First-principles data

Crystal & Symmetry & System & Functional & Remark & Surface formation energy [J/m^2] \\
\hline
FeV3(PO4)6 & R3 & (2-1-16) surface & r²SCAN+U & perhaps lowered by a distortion & 1.03 \\
LaCu2Ge2 & I4/mmm & (112) facet & DFT-r2SCAN & - & 1.21 \\